Calculated properties

At the transition-state theory on r2SCAN+rVV10 (no better than guessing on published processes) level, the initial uptake of tricarbonyl(trimethylenemethane)ruthenium after the inhibitor acetylacetone (enol) (100 Pa; a full layer wherever it stays) on clean Ru(0001) compared with amorphous SiO2 with an OH density of 4.1 nm⁻² (precursor partial pressure 10 Pa) (remark: this method missed its lab check on sticking probabilities; first steps on ideal surfaces, not a film's selectivity; one patch of a glass that a learned potential made; the reference surface relaxed to a lower form; the slab has a lower form; this approach missed its lab check on selectivity; uptake on Ru(0001) is rough) shows a log10[uptake rate on Ru(0001) / uptake rate on SiO2] at 150 °C of -0.3.